DFT results

RhPd$_{3}$ in Pm$\bar{3}$m, neutral Pd vacancy, 32 atoms/cell
functional: r²SCAN
average outward movement of the atoms coordinating the defect site: -0.051 Å
max. displacement of host atoms: 0.083 Å

Pb3Se2Te in P2/m, neutral Te vacancy, 24-atom cell
functional: r²SCAN
calculated max. energy gap near E$_{F}$: 0.455 eV
calculated highest occupied to lowest unoccupied eigenvalue gap: 0.107 eV

Co$_{4}$GaSe$_{8}$ in I$\bar{4}$m2, S-for-Se substitution (4-fold site), 1 in every 16 substituted
functional: optPBE-vdW
remark: doubtful: it includes the strain energy of another functional's geometry
substitution energy E$_{sub}$: -0.39 eV

L21 ThAu$_{2}$In
functional: HSE
remark: doubtful: it includes the strain energy of another functional's geometry
E$_{form}$: -0.69 eV atom⁻¹

TaRhAl$_{2}$ in P4/mmm, W-for-Ta substitution, 1 in every 8 substituted
functional: r²SCAN
substitution energy E$_{sub}$: 0.87 eV

SnGeSe$_{3}$ in P2$_{1}$/c, free-standing 2D crystal, 1-layer
functional: rVV10
E$_{form}$: -0.20 eV atom⁻¹

Hf$_{4}$C$_{2}$SbTe in P$\bar{6}$m2
functional: HISS
DOS within ~0.4 eV of E$_{F}$: 0.231 states/eV per atom

LiCl in F-43m, (110) surface, 15.4 Å film
functional: HSE
VBM depth below vacuum: 8.52 eV

Cu$_{2}$HgSiS$_{3}$Se(010) surface in Cm, 11.6 Å thick film
functional: GGA-PBEsol
calculated smallest valence-to-conduction band gap at the same k-point: 0.871 eV

ordered Ga$_{0.2}$Al$_{0.8}$As$_{0.4}$Sb$_{0.6}$(100) surface in I$\bar{4}$m2, 8.4 Å thick film
functional: HSE
average nearest-neighbor distance: 2.546 Å
distance between the top and bottom atomic planes of the slab: 7.303 Å
separation of the closest pair of atoms: 2.431 Å

ordered In$_{0.5}$Ga$_{0.5}$F$_{3}$ in P$\bar{3}$1c, neutral Ga on the In site, pure-element reservoirs, 48-atom supercell
functional: r²SCAN
formation energy: -0.08 eV

Ti$_{8}$Ta in I4/mmm
functional: GGA-PBEsol
E$_{form}$: 0.07 eV atom⁻¹

La$_{2}$ZnIn in P4/mmm
functional: r²SCAN
cell volume per atom: 28.7 Å³ per atom

ordered Cs$_{0.5}$Na$_{2.5}$Bi in P3m1, neutral Na vacancy (next to 4 Bi, 1 Cs and 6 Na), 32 atoms/cell
functional: revPBE0
remark: doubtful: the k-mesh, or the interpolation on it, may be too coarse
total magnetization of the cell: 3 μ_B
largest atomic spin magnetic moment: 0.261 μ_B

Ga$_{2}$SnTe(110) surface in I$\bar{4}$2d, 10.9 Å thick film
functional: GGA-PBEsol
electron affinity χ: 4.01 eV

Te4O9 in R-3, Pt substituting for Te (6-fold site), 1 in 8
functional: DFT-LDA
total magnetization of the cell: 1.965 μ_B
largest atomic spin magnetic moment: 0.536 μ_B